Task: estimate the r²SCAN result for a neutral S vacancy (next to 3 Sn) in TaSn3S4Se4 (P2/m, No. 10) (24-atom cell, μi = μi(pure element)) (remark: doubtful: it includes the strain energy of another functional's geometry).
Answer: formation energy 1.95 eV

Q: What does GGA-PBEsol give for a neutral Pa vacancy in Pa3P4 (I-43d) (28-atom cell, Pa-rich)?
A: The formation energy is 4.32 eV.

Q: What does SevenNet-0 (machine-learned potential) give for a neutral Hg vacancy in CaHg2 (P6/mmm, No. 191) (36-site supercell, μ_Hg at the Hg-rich limit)?
A: The formation energy is 0.57 eV.

Task: estimate the r²SCAN result for a neutral Cd vacancy in ordered Cd0.25Zn0.75O (P2_1, No. 4) (32-atom cell, μi = μi(pure element)).
Answer: formation energy 4.79 eV

Task: estimate the PET-OMAD-S (machine-learned potential) result for a neutral Al vacancy in Pt2Pd5Al (Pbam, No. 55) (32-atom cell, μi = μi(pure element)).
Answer: formation energy 3.96 eV

Task: estimate the r2SCAN+rVV10 result for a neutral In vacancy (site 4 of 7) in ordered In0.875Ga0.125Se0.75S0.25 (P1, No. 1) (32-atom cell, μi = μi(pure element)) (remark: doubtful: it includes the strain energy of another functional's geometry).
Answer: formation energy 2.64 eV

Q: What does r²SCAN give for a neutral Cd vacancy (site 3 of 3) in MgCd5Te6 (R3) (24-atom cell, from the pure elements)?
A: The formation energy is 3.16 eV.

Task: estimate the r²SCAN result for a neutral As antisite on the P site in ordered Ga0.75Al0.25P0.5As0.5 (Fmm2, No. 42) (32-atom cell, μi = μi(pure element)).
Answer: formation energy 0.15 eV

Q: What does r²SCAN give for a neutral Al antisite on the Ni site (4-fold site) in YNi2Al2 (I4/mmm, No. 139) (30-atom cell, μi = μi(pure element))?
A: The formation energy is 0.33 eV.

Task: estimate the r2SCAN+SOC result for a neutral S-on-Se antisite in LiTlSSe (I212121) (32-atom cell, from the pure elements) (remark: doubtful: it includes the strain energy of another functional's geometry).
Answer: formation energy -0.06 eV

Q: What does LDA give for a neutral O vacancy in BaP2O4H4 (Ccce) (44-atom cell, from the pure elements) (remark: doubtful: it includes the strain energy of another functional's geometry)?
A: The formation energy is 4.66 eV.

Task: estimate the r2SCAN+SOC result for a neutral Ge vacancy (site 4 of 7) in SnGe11 (R3, No. 146) (48-site supercell, μ_Sn at the Sn-rich limit) (remark: doubtful: it includes the strain energy of another functional's geometry).
Answer: formation energy 2.57 eV